Calculated properties

DFT-PBE run on CuFe2O4 (Fd-3m) finished: near-Fermi-level density of states (DOS, window half-width ≈ 0.4 eV) = 0.779 states/eV per atom, near-EF spin polarization = -86.74 %, highest spin moment of any atom = 1.274 μ_B
r2SCAN+D3(BJ)-ATM run on TaWSe4 (C2/m) (remark: doubtful) finished: near-Fermi-level density of states (DOS, window half-width ≈ 0.4 eV) = 0.419 states/eV per atom
PBE+D3(BJ) run on WTaSe3Te (P3m1), neutral native tellurium interstitial, 24-atom cell finished: near-Fermi-level density of states (DOS, window half-width ≈ 0.4 eV) = 0.293 states/eV per atom
DFT-PBE run on Nb2InC MAX phase (P63/mmc), neutral niobium-on-indium antisite defect, 32-atom cell finished: near-Fermi-level density of states (DOS, window half-width ≈ 0.4 eV) = 0.449 states/eV per atom
rev-vdW-DF2 run on TiGeSi (Imm2) finished: near-Fermi-level density of states (DOS, window half-width ≈ 0.4 eV) = 0.580 states/eV per atom
DFT-PBE run on fluorite-type NbH2 (Fm-3m) finished: near-Fermi-level density of states (DOS, window half-width ≈ 0.4 eV) = 0.366 states/eV per atom
DFT-PBE run on CaHgP (P-62m) finished: near-Fermi-level density of states (DOS, window half-width ≈ 0.4 eV) = 0.385 states/eV per atom
AM05 run on BaPt5 (P6/mmm), Zn substituting for Pt (6-fold site), 10% Zn (remark: doubtful: the average over energy may be far from the value at the Fermi level itself, and can even change the other way) finished: near-Fermi-level density of states (DOS, window half-width ≈ 0.4 eV) = 0.667 states/eV per atom
MS2 run on Hf2TiCN2 (P3m1) finished: near-Fermi-level density of states (DOS, window half-width ≈ 0.4 eV) = 0.281 states/eV per atom
DFT-PBE run on Ta2NbCN2 (P1), hafnium incorporated on the niobium sublattice, 1 in 6 finished: near-Fermi-level density of states (DOS, window half-width ≈ 0.4 eV) = 0.265 states/eV per atom
DFT (LDA) run on Hf2Ta3NbC6 (P2/m), Mo substituting for Ta (site 1 of 2), 1 in 6 finished: near-Fermi-level density of states (DOS, window half-width ≈ 0.4 eV) = 0.321 states/eV per atom
DFT-PBE run on CsHg2 (Fd-3m) (remark: doubtful) finished: near-Fermi-level density of states (DOS, window half-width ≈ 0.4 eV) = 0.703 states/eV per atom